Computed values

Crystal  Symmetry  Case  Theory  Remark  Result
amorphous HfO<sub>2</sub> with 6.7 OH/nm²  -  reaction Ru(tmm)(CO)3 → Ru(tmm)(CO)2* + CO (Ru(tmm)(CO)3 = tricarbonyl(trimethylenemethane)ruthenium) at a full inhibitor layer of (dimethylamino)trimethylsilane (bound by SiMe3(NMe2) + H* → SiC3H9* + C2H7N; 2.5 per nm²), less one molecule per cell,, lateral cell area: 1.19 nm²  r2SCAN+rVV10  an unconfirmed saddle; one patch of a glass that a learned potential made  reacting Ru-O distance at the transition state 2.62 Å; reacting Ru-C distance at the transition state 2.58 Å
elementary step WCl<sub>6</sub>* + SiCl<sub>3</sub>* → WCl<sub>5</sub>* + SiCl<sub>4</sub>* on Si-terminated tetragonal WSi<sub>2</sub>(112)  -  -  r2SCAN+rVV10//rev-vdW-DF2  this method puts whole depositions too far uphill  reaction energy (each species adsorbed separately) 0.00 eV
amorphous 2:2:1 indium-gallium-zinc oxide  -  O atom (bonded to 2 In and 2 Ga; 2.93 Å from the defect) at interstitial H (charge -1; as H on metal; nearest metals Ga at 1.5 Å, Ga at 2.5 Å, In at 2.6 Å, In at 3.0 Å and In at 3.1 Å)  HSE06 on r2SCAN geometries  such values missed their lab check; a learned potential made the glass; usually not the lowest form at this charge; includes a lasting rearrangement of the glass  quadrupole coupling C_Q of ¹⁷O -3.75 MHz
β-Si<sub>3</sub>N<sub>4</sub>(0001) surface with 6.0 NH<sub>2</sub>/nm² and 6.0 NH/nm²  -  reaction N-HfCl3* + N2H4 → N-HfCl2(NHNH2)* + HCl (co-reactant's ligand exchange; following N-H* + HfCl4 → N-HfCl3* + HCl; the grafted Hf is bonded to one N and three NH2 of the surface), 1.50 nm² slab cell  transition-state theory on ωB97M-V//r2SCAN+rVV10  r2SCAN+rVV10 missed its lab check on barriers; a higher saddle may lie on the way; the products lie above the transition state  log10 of the rate of crossing the barrier in s⁻¹ (from the gas at 1 Torr, per free site, 100 °C) -9.4; log10 of the rate of crossing the barrier in s⁻¹ (from the gas at 1 Torr, per free site, 200 °C) -7.4; log10 of the rate of crossing the barrier in s⁻¹ (from the gas at 1 Torr, per free site, 300 °C) -6.0; log10 of the rate of crossing the barrier in s⁻¹ (from the gas at 1 Torr, per free site, 400 °C) -5.0; log10 of the rate constant of crossing the barrier in s⁻¹ (from an intermediate, 100 °C) -5.0; log10 of the rate constant of crossing the barrier in s⁻¹ (from an intermediate, 200 °C) -1.3
Si(100)-(2×1), with one H on each dimer atom  -  C atom (in C2H4O2; bonded to 2 O and C, and to Si of the surface) of reacted acetic acid (inserted into a surface Si-Si bond), coverage 0.85 per nm²  HSE06 ΔSCF on r2SCAN+rVV10 geometries  other products may be lower  core-level C 1s binding energy (from the vacuum level of the adsorbate-free surface, calibrated to one measured line) 292.06 eV
TiN (100), bare  -  bis(tert-butylimido)bis(dimethylamido)molybdenum adsorbed, lateral cell area: 1.78 nm²  r2SCAN+rVV10  not checked against measurements  molecular adsorption energy (negative if bound) -4.38 eV
(101) surface of α-cristobalite SiO<sub>2</sub> with a single-silanol density of 4.9 nm⁻²  -  etch step (*O)3Si(SH) + HF(g) + H2O(g) → (*O)2SiF(SH) + *OH + H2O(g) (HF breaking the Si-O back bond, with H2O as the proton's relay), periodic slab with a lateral area of 1.63 nm²  r2SCAN+rVV10  this method missed its lab check on barriers  activation barrier (from the adsorbed state) 1.47 eV; transition-state energy (relative to the separated reactants) 0.06 eV; reverse barrier (from the adsorbed products) 0.21 eV
ZrCl<sub>3</sub>⁻ formation through loss of neutral OAc in DEA to gaseous ZrCl<sub>3</sub>(OAc)  -  -  PBE0-D3(BJ)//ωB97X-D3(BJ)  not checked against measurements; a ground state's spin is unsure  thermochemical threshold energy at 0 K 3.82 eV
gaseous GaCl3(C2H4)  -  name: trichloro(ethylene)gallium  ωB97X-D3(BJ)  -  Ga-Cl distance (center to ligand) 2.137 Å; Ga-C distance (center to ligand) 2.566 Å; smallest C2H4-Ga-Cl angle 96 degrees; largest C2H4-Ga-Cl angle 101 degrees; smallest Cl-Ga-Cl angle 117 degrees; largest Cl-Ga-Cl angle 118 degrees
4H-SiC  P63mc  F on C's site next to a vacancy of Si, on the hexagonal site of Si and the quasi-cubic site of C, net spin 1 μB at charge +2 and 2 μB at charge +1  DFT-HSE06  may be a broken-symmetry spin state; such values missed their lab check  relaxation energy (charge +2, from the geometry of charge +1) 0.27 eV; Huang Rhys factor (charge +2, from the geometry of charge +1) 4.2; effective phonon energy (charge +2, along the +2/+1 configuration coordinate) 53 meV; relaxation energy (charge +1, from the geometry of charge +2) 0.27 eV; Huang Rhys factor (charge +1, from the geometry of charge +2) 4.3; effective phonon energy (charge +1, along the +2/+1 configuration coordinate) 53 meV
reaction CNH* → NH* + C* on Si-terminated TiSi(210) (axes b < c < a)  -  -  rev-vdW-DF2  not checked against measurements; the surface itself rearranges  reaction energy (each species adsorbed separately) -0.50 eV
15 atomic planes of Ta-terminated cubic (rock-salt) TaN(111) sandwiched between two fcc Cu(111) electrodes  -  written from the bottom layer up, lattice-matched with 13:9:13 surface cells, strains up to 1.5%, close-packed rows misoriented by 14° at the lower interface and 14° at the upper, upper lead a twin of the lower  RPBE  the same calculation in r2SCAN missed its lab check; an idealized interface  work of adhesion (between the TaN and the upper Cu) 3.33 J/m²
a-InGaZnO<sub>4</sub> at a low density of 4.75 g/cm³  -  Zn atom (bonded to 4 O; 3.53 Å from the defect) at an O vacancy holding two H (charge +2; as one H on metal and a hydroxyl; the missing O was bonded to 1 In, 1 Ga and 1 Zn; nearest metals Ga at 1.8 Å, In at 2.1 Å, Zn at 2.6 Å, Ga at 3.1 Å and Zn at 3.8 Å)  DFT-r2SCAN  such values missed their lab check; a learned potential made the glass  quadrupole coupling C_Q of ⁶⁷Zn 27.6 MHz; field-gradient asymmetry η 0.34
the aqueous equilibrium [WO2(C2H4NO2)(OH)(H2O)] ⇌ [WO2(C2H4NO2)(OH)2]⁻ + H⁺  -  ligand, in any protonation state: glycinate  ωB97M-V/SMD//B3LYP-D4 with 12 explicit outer waters  this method missed its lab check; the method's mean absolute error on like measurements is 1.6 log units  pKa at 25 °C 2.2; standard Gibbs energy of reaction at 25 °C 12.6 kJ/mol
additional H atom in a-Pd<sub>80</sub>Si<sub>20</sub>  -  one simulation box, energy maximum along the lowest-barrier percolating route, surrounded by Pd at 1.70, 1.71 and 1.81 Å  DFT-r2SCAN  a learned potential made the glass  imaginary vibrational frequency of H in the fixed host (lowest of three modes) 560 cm⁻¹; vibrational frequency of H in the fixed host (middle of three modes) 1209 cm⁻¹; vibrational frequency of H in the fixed host (highest of three modes) 1490 cm⁻¹
the gas-phase reaction PH2(tBu) + NH3 → PH(tBu)(NH2) + H2  -  -  CCSD(T)//PBE0-D3(BJ)  not checked against measurements; the barrier from the reactants' complex may be much higher  activation enthalpy at 298 K (one step, from separated reactants) 255.9 kJ/mol
H_i defect in amorphous Ga-Zn oxide, cation ratio Ga:Zn = 1:2  -  charge state -1, present as –OH, cation shell of O: Zn (2.05 Å), Ga (2.19 Å), Zn (2.19 Å), second O neighbor of H at 2.51 Å  DFT-r2SCAN  a learned potential made the glass; this method's wavenumbers just missed their lab check  harmonic O-H stretch wavenumber 3691 cm-1; O-H bond length 0.968 Å; Bader charge of H 0.55 e
MeCN adsorbed on bare Cu(111)  -  non-dissociative adsorption, θ = 1.14 nm⁻²  r2SCAN+rVV10  this method missed its lab check  adsorption energy (negative if bound) -0.62 eV
silyl-transfer reaction Zn(CH<sub>3</sub>)<sub>2</sub> + SiH<sub>4</sub> → Zn(SiH<sub>3</sub>)(CH<sub>3</sub>) + CH<sub>4</sub> in the gas phase  -  -  transition-state theory with Eckart tunneling on PW6B95-D3(BJ)//ωB97X-D3(BJ)  not checked against measurements  log10 of the rate constant in cm³ molecule⁻¹ s⁻¹ (100 °C, high-pressure limit) -35.9; log10 of the rate constant in cm³ molecule⁻¹ s⁻¹ (200 °C, high-pressure limit) -31.0; log10 of the rate constant in cm³ molecule⁻¹ s⁻¹ (300 °C, high-pressure limit) -27.6; log10 of the rate constant in cm³ molecule⁻¹ s⁻¹ (400 °C, high-pressure limit) -25.2
amorphous Al<sub>2</sub>O<sub>3</sub> with 7.2 OH/nm²  -  reaction GeH4 → GeH3* + H* (with the H going to the surface's O), 1.11 nm² periodic slab, gas held at 10 Pa  transition-state theory on HSE06-D3(BJ)//r2SCAN+rVV10  r2SCAN+rVV10 missed its lab check on sticking probabilities; includes a surface proton's move; one patch of a glass that a learned potential made; the slab has a lower form; with estimated vibrations  log10 of the rate constant of the reaction from the adsorbed state in s⁻¹ (250 °C) -1.7
SiCl<sub>2</sub>N(CH<sub>3</sub>)<sub>2</sub>(ads) → SiClN(CH<sub>3</sub>)<sub>2</sub>(ads) + Cl(ads) on Si-terminated NiSi<sub>2</sub>(111)  -  -  harmonic transition-state theory on rev-vdW-DF2  this method missed its lab check on barriers  log10 of the forward rate constant in s⁻¹ (200 °C) 5.5; log10 of the forward rate constant in s⁻¹ (300 °C) 6.5; log10 of the forward rate constant in s⁻¹ (400 °C) 7.2; log10 of the backward rate constant in s⁻¹ (300 °C, per site at unit coverages) 4.5
P in place of one Pd atom 3.9 Å below the Pd(100) surface  -  -  rev-vdW-DF2  this method missed its lab check on pure metals  substitution energy (P taken from gaseous PH3 minus 3/2 H2, Pd returned to solid Pd) -1.30 eV
interstitial-site O at the 22° asymmetric boundary joining (10 -9 -1 7) and (5 -11 6 7) grain surfaces in Ru (hcp)  -  site no. 40 of 136 in order of increasing energy from a machine-learning potential, 0.84 solutes per nm²  DFT-r2SCAN  -  shortest O-Ru distance 2.00 Å; Bader charge of the O solute -1.01 e; Voronoi volume of the O solute 10.9 Å³
+2 charged peroxide defect (self-trapped holes) in amorphous In<sub>2</sub>O<sub>3</sub>  -  on atoms within a few Å of an O site at the VBM, initial O–In bond lengths 2.06, 2.10 and 2.12 Å  HISS  a learned potential made the glass; not checked against measurements, and a related check on crystals missed; a single hole may be bound too weakly; one site in one model; includes a lasting rearrangement of the glass  effective correlation energy U 0.17 eV
single Mo adatom on Si0.5Ge0.5(100)-(2×1), with one H on each dimer atom  -  with any surface reaction taken into account  DFT-PBEsol  the same calculation in r2SCAN+rVV10 missed its lab check; an atom lies within the surface; it reacts with the surface, and a lower structure may well be missing  binding energy against the free atom (positive if bound) 3.78 eV
gas-phase reaction ZrF4 → ZrF3 + F  -  -  CCSD(T)//PBE0-D3(BJ)  not checked against measurements  reaction enthalpy at 298 K 650.5 kJ/mol
the gas-phase ligand exchange IrF6 + AlCl3 → IrClF5 + AlCl2F  -  -  transition-state theory with Eckart tunneling on ωB97M-V//ωB97X-D3(BJ)  not checked against measurements; the pair may be trapped as a complex; strong spin-orbit coupling is left out  log10 of the rate constant in cm³ molecule⁻¹ s⁻¹ (100 °C, high-pressure limit) -16.1; log10 of the rate constant in cm³ molecule⁻¹ s⁻¹ (200 °C, high-pressure limit) -15.5; log10 of the rate constant in cm³ molecule⁻¹ s⁻¹ (300 °C, high-pressure limit) -15.1; log10 of the rate constant in cm³ molecule⁻¹ s⁻¹ (400 °C, high-pressure limit) -14.8
gas-phase dissociation TMDSO⁺ → (CH3)2SiHOSi(CH3)2 + H⁺  -  parent molecule: 1,1,3,3-tetramethyldisiloxane  ωB97M-V//ωB97X-D3(BJ)  not checked against measurements  dissociation energy at 0 K 8.13 eV
a-InZnO (In:Zn = 1:1)  -  Zn atom (neighbours O at 2.03, 2.05, 2.06 and 2.08 Å; H at 1.82 Å; nearest metal Zn at 2.97 Å; 1.82 Å from the defect) at interstitial H (charge 0; as H on metal; nearest metals Zn at 1.8 Å, Zn at 1.8 Å, Zn at 2.9 Å, Zn at 3.1 Å and In at 3.6 Å)  LAK on r2SCAN geometries  a learned potential made the glass; this form is never the stable one in HSE06  net s spin on the atom (in its PAW sphere) -0.009 electrons; net p spin on the atom (in its PAW sphere) 0.005 electrons; net d spin on the atom (in its PAW sphere) 0.055 electrons
cubic GaP  No. 216  (111) CTB, rotation-type twin, compressed by 3% perpendicular to the fault plane, constant-stress enthalpy including the work term  LDA on r2SCAN geometries  -  step in an electron's potential energy across the fault (going towards the cation face) -0.012 eV
interstitial Cu in amorphous La<sub>2</sub>Si<sub>2</sub>O<sub>7</sub>  -  most stable site in each amorphous cell, cell-averaged  r2SCAN+rVV10 on r2SCAN geometries  not checked against measurements; a learned potential made the glass  transition level above valence band (+2/+1) 1.71 eV; transition level above valence band (+1/-1) 3.60 eV
amorphous hydrogenated silicon-rich nitride (SiN:H) with 13 atomic percent hydrogen (simulation cell Si<sub>52</sub>N<sub>56</sub>H<sub>16</sub>)  -  reaction Si-N + H2O → Si-OH + H-N of one molecule with one Si-N bond, at one 1.75 Å bond picked for a low transition state, with the attacked Si bonded to 3 N and 1 Si, and the leaving N to 1 H and 2 Si at angles of 109° and 123° to the bond, with the molecule beside it, before it reacts  r2SCAN+rVV10  the glass is a bond-switching model  Bader charge of the attacked Si 2.69 e; Bader charge of the leaving N -1.97 e; Bader charge of the molecule's O -1.24 e; Bader charge of the transferred H 0.60 e